LDA predicts that the WCu (110) surface [Cmme] (10.2 Å thin film) (remark: doubtful) has a N(E<sub>F</sub>) of 0.617 states/eV per atom.
PBE predicts that orthorhombic PtSi [Pnma] has a N(E<sub>F</sub>) of 0.218 states/eV per atom.
PBEsol gives the NiCu (001) surface [P4/nmm] (7.0 Å thin film) a N(E<sub>F</sub>) of 1.337 states/eV per atom, a near-E<sub>F</sub> spin polarization of -68.81 % and a maximum local spin moment of 0.445 μ_B.
PBEsol predicts that the (11-20) surface of Si2CGe [R3m] (8.4 Å film) (remark: doubtful: the cells may differ in a second way, such as a distortion that only some of them made, so their differences needn't come from the stated change) has a N(E<sub>F</sub>) of 0.333 states/eV per atom.